Simulation summary

1. SrCaRh2In4 in #38: DFT-r2SCAN mean Bader charge (Sr) 1.32 e, mean Bader charge (Ca) 1.38 e, mean Bader charge (Rh) -1.22 e, mean Bader charge (In) -0.07 e
2. YRuPd2B in #123: DFT-r2SCAN mean Bader charge (Y) 1.77 e, mean Bader charge (Ru) -0.53 e, mean Bader charge (Pd) -0.58 e, mean Bader charge (B) -0.09 e